Calculated properties

HSE06 predicts that a free-standing 2D crystal of Bi₂TeSSe (remark: doubtful: it includes the strain energy of another functional's geometry) has an enthalpy of mixing from the two-dimensional end members Bi₂Te₂Se and Bi₂S₂Se of the same structure type of 32.98 meV per atom.